Computed values

Compound  Symmetry  Case  Theory  Remark  Result
MgZnSeS  P3m1  -  r²SCAN+rVV10  -  bulk modulus 64 GPa
SiBr2Cl2  C2/c  -  a fit to the RPA's screening (on r²SCAN's bands)  -  inverse range of the screening 1.22 Å⁻¹
Mo₆Se₈Sn Chevrel phase  -  -  PBEsol  -  shear modulus 27 GPa; Young's modulus 72 GPa
C₁₄H₁₂O₃N₄  P2₁  gap: HSE06, wavelength: 589, thickness: 500  r²SCAN+D4 with independent particles and HSE06's gap, at long wavelengths  -  long-wave refractive index by independent particles 1.96; long-wave birefringence by independent particles 0.605
Ge₂NiSc₃  Pnma  -  PBEsol+DMFT at 600 K with a fixed double counting, paramagnetic  -  paramagnet's gap by DMFT 0.0 eV; mass enhancement by DMFT 1.03; electronic heat capacity coefficient γ by DMFT, per formula unit 7.7 mJ/(mol K²); largest instantaneous local moment along one axis by DMFT 1.00 μB; paramagnet's largest lasting local moment along one axis by DMFT 0.04 μB
CoO₇Si₂Sr₂  C2/c  -  r²SCAN+U  -  formation energy -2.99 eV per atom
Dy₂Mo₂O₇  Fd3̄m  -  r²SCAN  4f moments left out  magnetic moment 0.36 μB per atom
Cs3NaPb4  Cmcm  (110) surface  r²SCAN  -  ionization energy 2.34 eV
SbTaTi  I4/mmm  -  r²SCAN  -  largest atomic moment 0.59 μB; magnetisation 0.00 T; size of the spin polarisation at Fermi level 0.00 %; lead of parallel spins over the best other order -11 meV per magnetic atom
Pt₈Ti  I4/mmm  (301)-oriented surface  r²SCAN  -  surface energy 1.86 J/m²
Co₄NiZr₅  P4/mmm  -  r²SCAN  -  magnetic moment 0.00 μB per atom
ScPd2Sn2  Pmmn  -  r²SCAN  -  density 8.10 g/cm³; energy above competing phases 12 meV/atom; cohesive energy 4.45 eV/atom; states at Fermi level 0.33 per eV per atom
Ca₃FeO₆Rh  R3̄c  -  r²SCAN  -  shear modulus 68 GPa; Young's modulus 174 GPa
F₇LiO₃V₃  P1  -  r²SCAN+U  -  volume 12.0 Å³ per atom
HgMoO₄ (mercury(II) molybdate)  C2/c  -  G₀W₀@r²SCAN, before the exciton  -  calculated band gap by G0W0, before the exciton 4.02 eV
AlC₂O₆Tl  R3̄  (0001)-oriented surface  r²SCAN  -  surface energy 0.17 J/m²
ordered AgIn₀.₅Al₀.₅Se₂  I4̄  -  HSE06+D3  -  volume 25.2 Å³ per atom
MgGeF₆ (magnesium hexafluorogermanate)  R3̄  -  HSE06  -  calculated band gap 8.82 eV
Y3GeSe2  Immm  (103) surface  r²SCAN  -  surface energy 0.70 J/m²
GeScSe₃  R3̄  -  r²SCAN  or more  electron mass in the heaviest direction 50 mₑ
Bi₃MnO₇  Pm  -  PBEsol+DMFT at 600 K  -  magnetic ions' share of the states at the poorer edge of the gap by DMFT, taken as 0 if there is no gap or a wide band sets it 24 %
KNiH3  P63/mmc  -  r²SCAN  -  energy to give off H2 0.77 eV per molecule; mass that the first step gives off as H2 2.00 %
Al₂Ge₃Mn₃O₁₂ garnet  -  -  r²SCAN+U  the magnetic order is undecided  magnetic moment 0.00 μB per atom
Lu₂O₇V₂  C2/m  -  HSE06  -  formation energy -3.08 eV per atom